Simulation summary

bare Au(111), ordered monolayer of the phosphonic acid C6H2F5O3P (R-PO(OH)2 → RPO3H* + ½ H2, R = pentafluorophenyl), 3.92 molecules per nm², 2 per cell / optB88-vdW on rev-vdW-DF2 geometries (remark: this kind of calculation missed its lab check; such changes were mostly too negative; noisy by about 0.05 eV; without the herringbone reconstruction) / Φ$_{coated}$ − Φ$_{uncoated}$ 0.63 eV